{"formula": "α-cristobalite SiO₂(101) at a hydroxyl coverage of 4.9 nm⁻² (one OH per silanol Si)", "case": "reaction Sn-O-H* + Zr(NMe2)4 → Sn-O-Zr(NMe2)3* + HNMe2 (next cycle's ligand exchange; following O-H* + SnCl4 → O-SnCl3* + HCl and then O-SnCl3* + H2O → O-SnCl2(OH)* + HCl and then O-SnCl2(OH)* + H2O → O-SnCl(OH)2* + HCl and then O-SnCl(OH)2* + H2O → O-Sn(OH)3* + HCl; the grafted Sn is bonded to one O and one OH of the surface), calculated in a cell of 1.63 square nanometers", "xc": "HSE06-D3(BJ)//r2SCAN+rVV10", "remark": "not checked against measurements; the starting surface has a lower form", "adsorption energy before reaction (negative if bound) [eV]": -2.46, "reaction energy (from the separated reactants to the separated products) [eV]": -1.99, "reaction energy (from the separated reactants to the adsorbed products, before desorption) [eV]": -3.16, "desorption energy of the gaseous product [eV]": 1.17}